Simulation summary

Task: estimate the r2SCANh result for Ni₂O₃ [R3̄, no. 148].
Answer: magnetic moment 0.0 Bohr magnetons per atom